Calculated properties

HSE06 ΔSCF on r2SCAN geometries run on wurtzite AlN, interstitial N (Nᵢ), charge -3, atom: Al with 5 N at 1.85 to 2.05 Å, 2.0 Å from the defect (remark: such values missed their lab check, which had only other elements) finished: core-level Al 2p binding-energy shift (relative to the perfect crystal) = -1.93 eV
PBEsol ΔSCF on r2SCAN geometries run on alpha-Al₂O₃ [#167], Sb-on-Al substitution (Sb_{Al}), charge -2, atom: Al with 6 O at 1.88 to 2.21 Å, 2.7 Å from the defect (remark: such values missed their lab check, which had only other elements; less sure, as charge may have moved towards the hole) finished: core-level Al 2p binding-energy shift (relative to the perfect crystal) = -0.97 eV